Crystal & Space group & Case & Functional & Result \\
\hline
wurtzite cadmium sulfide & - & - & MACE-MPA-0 (machine-learned potential) & lowest Γ-point phonon frequency excluding acoustic modes (imaginary reported as negative) 40.02 1/cm \\
cubic Ba$_{2}$TiSnO$_{6}$ & Fm-3m, no. 225 & +1.6% (001) biaxial strain & LDA (VWN) & calculated band gap E$_{g}$ 2.74 eV \\